GGA-PBEsol gives the (010) surface of PtNi$_2$ (Cmcm) (11.0 Å film) a calculated electronic band gap of 0.00 eV.
HSE06 hybrid DFT gives the (11$\bar{2}$0) surface of BaZn$_2$Al (R$\bar{3}$m) (8.8 Å film) a calculated electronic band gap of 0.00 eV.
HISS gives the (110) surface of VPd (Pnma) (3.9 Å film) a calculated electronic band gap of 0.00 eV.
HISS predicts that the (100) surface of InAl2NP2 (I-4m2) (3.7 Å film) has a calculated electronic band gap of 1.99 eV.
HISS predicts that the (11$\bar{2}$0) surface of ordered Mg$_{0.25}$Cd$_{0.5}$Hg$_{0.25}$Te (R3m) (6.9 Å film) has a calculated electronic band gap of 2.43 eV.
HSEsol predicts that Ti2Cu3Si (P63/mmc) has a calculated electronic band gap of 0.00 eV.
HSE06 hybrid DFT gives the (110) surface of BaTiO$_3$ (C2/c) (15.1 Å film) a calculated electronic band gap of 5.17 eV. In the lab, bulk BaTiO3 (tetragonal, P4mm) shows a band gap of 3.3 eV.
HSE06 hybrid DFT gives the (100) surface of ordered Mg$_{0.75}$Zn$_{0.25}$Ga (Immm) (6.0 Å film) a calculated electronic band gap of 0.00 eV.
HSE06 hybrid DFT predicts that ordered CdAl$_{0.5}$In$_{1.5}$O$_4$ (R$\bar{3}$m) has a calculated electronic band gap of 2.74 eV.
HSE06 hybrid DFT gives the (110) surface of Zr$_2$TiNbN$_4$ (P4mm) (11.1 Å film) a calculated electronic band gap of 0.00 eV.
r2SCAN meta-GGA gives the (010) surface of La$_4$Bi$_2$AsN$_2$ (C2/m) (6.2 Å film) a calculated electronic band gap of 0.00 eV.
r2SCAN meta-GGA predicts that the (100) surface of TaPd2 (Immm) (7.1 Å film) has a calculated electronic band gap of 0.00 eV.
MS-B86bl predicts that the (10$\bar{1}$0) surface of MgAl$_2$B$_6$ (P6/mmm) (9.1 Å film) has a calculated electronic band gap of 0.00 eV.
HSE06 hybrid DFT predicts that Ag$_2$Al (C2/m) has a calculated electronic band gap of 0.00 eV.
r2SCAN meta-GGA predicts that a (11-20) film of TaNi2P2 (about 15 Å thick (on the ordered crystal's own axes), with Co for the outermost Ni) has a calculated electronic band gap of 0.00 eV.
HISS predicts that the (11$\bar{2}$0) surface of YAgAl$_4$Ge$_2$ (R$\bar{3}$m) (6.3 Å film) (remark: doubtful) has a calculated electronic band gap of 0.28 eV.
r2SCAN meta-GGA predicts that the (100) surface of YZrBi (P4/nmm) (4.3 Å film) has a calculated electronic band gap of 0.00 eV.
r2SCAN+D3(BJ)-ATM predicts that the (110) surface of Ag$_9$Cu (Pmmm) (6.9 Å film) has a calculated electronic band gap of 0.00 eV.
HSE06 hybrid DFT gives the (11$\bar{2}$0) surface of Mg$_4$IrPtAl$_2$ (P$\bar{6}$m2) (4.3 Å film) a calculated electronic band gap of 0.00 eV.
HSE06 hybrid DFT predicts that the (10-10) surface of LaRh2NiGa4 (R-3m) (3.6 Å film) has a calculated electronic band gap of 0.00 eV.
mTASK predicts that an isolated sheet of ordered SnS$_{1.5}$Te$_{0.5}$ (C2/m) (2 layers) has a calculated electronic band gap of 1.39 eV.
HSE06 hybrid DFT gives the (010) surface of Ti$_{13}$Ni$_2$ (P$\bar{1}$) (12.8 Å film) a calculated electronic band gap of 0.00 eV.
GGA-PBEsol predicts that Fe6Co2PdPtNi2 (Cm) has a calculated electronic band gap of 0.00 eV.
GGA-PBEsol gives the (111) surface of MnIr$_3$ (Pm$\bar{3}$m) (4.4 Å film) a calculated electronic band gap of 0.00 eV.